IrS2 (space group Pnma), hydrogen interstitial, growth conditions giving the lowest defect formation energy
functional: r2SCAN with HSE06 band edges
ΔHf (EF = E_VBM + Eg/2): 0.85 eV

MgZnSeS (space group R3m), zinc monovacancy, growth conditions giving the lowest defect formation energy
functional: r2SCAN with HSE06 band edges
remark: further charges may be stable
ΔHf (EF = E_VBM + Eg/2): 1.54 eV

Ga4SnSb2Se (space group I-42m), nitrogen-on-tin substitution, growth conditions giving the lowest defect formation energy
functional: r2SCAN+rVV10 with HSE06 band edges
ΔHf (EF = E_VBM + Eg/2): 2.83 eV

MgZn3Se4 (space group I-42m), aluminum-on-zinc substitution, Wyckoff site 2b, x = 0, y = 0, z = 0.5, growth conditions minimizing the defect formation energy
functional: r2SCAN with HSE06 band edges
ΔHf (EF = E_VBM + Eg/2): -0.41 eV

Bi6WO12 (space group R-3), interstitial oxygen, growth conditions giving the lowest defect formation energy
functional: r2SCAN+rVV10 with HSE06 band edges
ΔHf (EF = E_VBM + Eg/2): 1.12 eV

C10Cl8 (space group P21/c), selenium-on-chlorine substitution, position 4e, fractional coordinates 0.47, 0.5, 0.16, with the crystal's decomposition phases as atomic reservoirs
functional: r2SCAN+rVV10 with HSE06 band edges
ΔHf (EF = E_VBM + Eg/2): 2.57 eV

triclinic Mg2V2O7, hydrogen interstitial, growth conditions giving the lowest defect formation energy
functional: r2SCAN with HSE06 band edges
remark: further charges may be stable
ΔHf (EF = E_VBM + Eg/2): -0.26 eV

ScPSe3S (space group P-1), fluorine-on-selenium substitution, most favourable growth environment for this defect, position 2i, (x, y, z) = (0.12, 0.54, 0.79)
functional: r2SCAN+rVV10 with HSE06 band edges
ΔHf (EF = E_VBM + Eg/2): 1.37 eV